[binary-encounter-Bethe (BEB) theory on Hartree-Fock orbitals with an ωB97M-V threshold] gaseous WCl4(OiPr)2, name: tetrachlorodiisopropoxotungsten (remark: not checked against measurements): total electron impact ionisation cross-section at 12 eV = 0.247 Å², total electron impact ionisation cross-section at 15 eV = 2.76 Å², total electron impact ionisation cross-section at 20 eV = 10.1 Å², total electron impact ionisation cross-section at 30 eV = 21.2 Å², total electron impact ionisation cross-section at 50 eV = 31.0 Å², total electron impact ionisation cross-section at 70 eV = 33.4 Å²
[binary-encounter-Bethe (BEB) theory on Hartree-Fock orbitals with an ωB97M-V threshold] gaseous SiCl3(OMe), name: trichloro(methoxy)silane (remark: not checked against measurements): total electron impact ionisation cross-section at 12 eV = 0.0596 Å²
[binary-encounter-Bethe (BEB) theory on G0W0 levels//ωB97X-D3(BJ)] gaseous AlBr3(C2H4), name: tribromo(ethylene)aluminium (remark: not checked against measurements): total electron impact ionisation cross-section at 12 eV = 1.00 Å², total electron impact ionisation cross-section at 15 eV = 4.31 Å², total electron impact ionisation cross-section at 20 eV = 9.56 Å², total electron impact ionisation cross-section at 30 eV = 16.1 Å², total electron impact ionisation cross-section at 50 eV = 20.5 Å², total electron impact ionisation cross-section at 70 eV = 20.8 Å²
[binary-encounter-Bethe (BEB) theory on G0W0 levels//ωB97X-D3(BJ)] gaseous ZrCl3(NCO), name: trichloro(isocyanato)zirconium (remark: not checked against measurements): total electron impact ionisation cross-section at 12 eV = 0.0425 Å², total electron impact ionisation cross-section at 15 eV = 2.02 Å², total electron impact ionisation cross-section at 20 eV = 6.31 Å², total electron impact ionisation cross-section at 30 eV = 12.2 Å², total electron impact ionisation cross-section at 50 eV = 17.1 Å², total electron impact ionisation cross-section at 70 eV = 18.3 Å²
[binary-encounter-Bethe (BEB) theory on G0W0 levels//ωB97X-D3(BJ)] gaseous SiMeBr3, name: tribromo(methyl)silane (remark: not checked against measurements): total electron impact ionisation cross-section at 12 eV = 0.684 Å², total electron impact ionisation cross-section at 15 eV = 3.46 Å², total electron impact ionisation cross-section at 20 eV = 8.27 Å², total electron impact ionisation cross-section at 30 eV = 14.2 Å², total electron impact ionisation cross-section at 50 eV = 18.3 Å², total electron impact ionisation cross-section at 70 eV = 18.6 Å²
[binary-encounter-Bethe (BEB) theory on G0W0 levels//ωB97X-D3(BJ)] gaseous n-C3F7, name: heptafluoropropyl radical (remark: not checked against measurements): total electron impact ionisation cross-section at 12 eV = 0.0489 Å², total electron impact ionisation cross-section at 15 eV = 0.181 Å², total electron impact ionisation cross-section at 20 eV = 1.24 Å², total electron impact ionisation cross-section at 30 eV = 4.80 Å², total electron impact ionisation cross-section at 50 eV = 9.19 Å², total electron impact ionisation cross-section at 70 eV = 11.2 Å²
[binary-encounter-Bethe (BEB) theory on G0W0 levels//ωB97X-D3(BJ)] gaseous ClO2, name: chlorine dioxide (remark: not checked against measurements): total electron impact ionisation cross-section at 12 eV = 0.0504 Å², total electron impact ionisation cross-section at 15 eV = 0.407 Å², total electron impact ionisation cross-section at 20 eV = 1.36 Å², total electron impact ionisation cross-section at 30 eV = 3.20 Å², total electron impact ionisation cross-section at 50 eV = 5.06 Å², total electron impact ionisation cross-section at 70 eV = 5.71 Å²
[binary-encounter-Bethe (BEB) theory on G0W0 levels//ωB97X-D3(BJ)] gaseous OiPr, name: isopropoxyl radical (remark: not checked against measurements): total electron impact ionisation cross-section at 12 eV = 0.109 Å², total electron impact ionisation cross-section at 15 eV = 0.727 Å², total electron impact ionisation cross-section at 20 eV = 2.81 Å², total electron impact ionisation cross-section at 30 eV = 6.16 Å², total electron impact ionisation cross-section at 50 eV = 9.13 Å², total electron impact ionisation cross-section at 70 eV = 9.91 Å²